Simulation summary

GGA-PBEsol gives a neutral carbon-site vacancy (site 3 of 3) in NbTaHfC$_{3}$ (Imm2) (relative to the pure elements, supercell of 30 atoms) a defect formation energy of 0.7 eV.